Calculated properties

C, substitutional boron dopant (B_C) in a sheet, B doping level: 5.56% by PBE (remark: doubtful: the moment doesn't fit the electron count, so bands are partly filled on this k-mesh) -> calculated highest occupied to lowest unoccupied eigenvalue gap 0.000 eV
GaAlIn₂As₃Sb (Pm), neutral arsenic-on-indium antisite defect (As_In) (next to 2 As and 2 Sb), cell size N_atoms = 32 by r²SCAN -> calculated highest occupied to lowest unoccupied eigenvalue gap 0.083 eV
TiZr₂HfO₈ (C222), nitrogen substitutional on oxygen (N_O) (next to 1 Hf and 2 Zr), N doping level: 12.5% by PBE0 -> calculated highest occupied to lowest unoccupied eigenvalue gap 2.884 eV, M_tot per cell 1 μB, max. atomic spin moment m_s 0.540 μB
GaInPAs (P3m1), mercury substitutional on indium (Hg_In) (next to 1 As and 3 P), Hg doping level: 25% by TPSS -> calculated highest occupied to lowest unoccupied eigenvalue gap 0.000 eV
Pb₂K₂Si₂O₇ (P-3), phosphorus substitutional on oxygen (P_O) (2-fold site), site fraction 1/14 by HSEsol -> calculated highest occupied to lowest unoccupied eigenvalue gap 0.000 eV
GaAlAsSb (P3m1), In substituting for Al, 1 in 9 by r²SCAN -> calculated highest occupied to lowest unoccupied eigenvalue gap 0.000 eV
Ga₂In₃As₃Sb₂ (Cm), neutral arsenic-on-indium antisite defect (As_In) (next to 1 As and 3 Sb), cell size N_atoms = 30 by HSEsol -> calculated highest occupied to lowest unoccupied eigenvalue gap 0.000 eV
Mg₇CdS₆Te₂ (P3m1), gold substitutional on magnesium (Au_Mg) (site 3 of 7), Au doping level: 14.3% by PBEsol -> calculated highest occupied to lowest unoccupied eigenvalue gap 0.000 eV
SbSeI (Pnma), S substituting for I, 1 in 8 by r2SCANh -> calculated highest occupied to lowest unoccupied eigenvalue gap 0.000 eV
In₂B₂AsP₃ (Pm) by PBEsol -> calculated highest occupied to lowest unoccupied eigenvalue gap 0.000 eV
AlGa₃Sb₄ (Pm) by PBE+D3(BJ) -> calculated highest occupied to lowest unoccupied eigenvalue gap 0.020 eV
wurtzite InP (P6₃mc), germanium substitutional on phosphorus (Ge_P), Ge doping level: 5.56% by HSE06 (remark: doubtful: the step to a band edge, which was taken from another method's bands, may not hold here) -> calculated highest occupied to lowest unoccupied eigenvalue gap 0.000 eV
Ga₃In₃As₅Sb (P3m1), tellurium substitutional on arsenic (Te_As) (site 1 of 5), site fraction 1/20 by r2SCAN+rVV10 -> calculated highest occupied to lowest unoccupied eigenvalue gap 0.000 eV
GeSiO4 (C2221), neutral Si vacancy, 24-atom cell by HSE06@PBE -> calculated highest occupied to lowest unoccupied eigenvalue gap 2.423 eV, M_tot per cell 4 μB, max. atomic spin moment m_s 0.585 μB
AlPO₄ (I-4), neutral phosphorus vacancy (V_P), biaxial ε_∥ = -1.5% on (001), 48 atoms/cell by HSE06 -> calculated highest occupied to lowest unoccupied eigenvalue gap 2.958 eV, M_tot per cell 5 μB, max. atomic spin moment m_s 1.054 μB
SnGeSSe₃ (P3m1), neutral selenium vacancy (V_Se) (site 3 of 3), cell size N_atoms = 24 by PBE+D3(BJ) -> calculated highest occupied to lowest unoccupied eigenvalue gap 0.000 eV
AlGa₅P₂As₄ (Pm), neutral aluminum-on-phosphorus antisite defect (Al_P) (next to 1 Al and 3 Ga), cell size N_atoms = 24 by PBE -> calculated highest occupied to lowest unoccupied eigenvalue gap 0.000 eV
Ir2Cl3Br3 (Pm), Se substituting for Cl (site 6 of 6), 1 in 12 by PBE0@PBE -> calculated highest occupied to lowest unoccupied eigenvalue gap 2.196 eV, M_tot per cell 1 μB, max. atomic spin moment m_s 0.246 μB
AsSb₃Se₃Te₃ (Cm) by HSE06@PBE -> calculated highest occupied to lowest unoccupied eigenvalue gap 0.141 eV
CdSiN₂ (R3m), silver substitutional on cadmium (Ag_Cd), site fraction 1/7 by LDA -> calculated highest occupied to lowest unoccupied eigenvalue gap 0.000 eV
rock-salt SrS (Fm-3m), neutral H interstitial, 32-atom cell by HSE06@PBE -> calculated highest occupied to lowest unoccupied eigenvalue gap 1.496 eV, M_tot per cell 1 μB, max. atomic spin moment m_s 0.146 μB
Bi₂OS₂, silicon substitutional on bismuth (Si_Bi) (4-fold site) in a sheet, site fraction 1/8 by HSE03 -> calculated highest occupied to lowest unoccupied eigenvalue gap 0.000 eV
Ga8Se5S3 (P3m1), As substituting for S (site 3 of 3), 1 in 9 by rVV10 -> calculated highest occupied to lowest unoccupied eigenvalue gap 0.000 eV
3R-MoS₂, neutral sulfur vacancy (V_S) (site 2 of 2), biaxial ε_∥ = +1.5% on (0001), 36 atoms/cell by HSE06@PBE -> calculated highest occupied to lowest unoccupied eigenvalue gap 0.715 eV
Ga3As2Sb (P3m1), S substituting for Sb (site 2 of 2), 1 in 6 by PBE+D3 -> calculated highest occupied to lowest unoccupied eigenvalue gap 0.000 eV
Sb₂SeTe₂ (Cm) by r2SCAN+rVV10 -> calculated highest occupied to lowest unoccupied eigenvalue gap 0.091 eV
SnPbSe₂ (R-3m), neutral lead-on-tin antisite defect (Pb_Sn), cell size N_atoms = 28 by PBE0 (remark: doubtful: the step to a band edge, which was taken from another method's bands, may not hold here) -> calculated highest occupied to lowest unoccupied eigenvalue gap 0.126 eV
GaAl₃As₄ (P-43m), neutral native gallium interstitial (Gaᵢ), cell size N_atoms = 32 by PBEsol+D3 -> calculated highest occupied to lowest unoccupied eigenvalue gap 0.000 eV
Ge₂Si (P2₁/m), arsenic substitutional on silicon (As_Si), site fraction 1/8 by rVV10 -> calculated highest occupied to lowest unoccupied eigenvalue gap 0.000 eV
Co₄GeSi₃ (R3), neutral cobalt vacancy (V_Co) (next to 6 Co, 2 Ge and 5 Si), cell size N_atoms = 32 by LDA -> calculated highest occupied to lowest unoccupied eigenvalue gap 0.000 eV
GeS (R3m), neutral germanium-on-sulfur antisite defect (Ge_S), cell size N_atoms = 32 by PBEsol -> calculated highest occupied to lowest unoccupied eigenvalue gap 0.000 eV
BSbO₄ (I4₁/amd) by B3LYP -> calculated highest occupied to lowest unoccupied eigenvalue gap 3.691 eV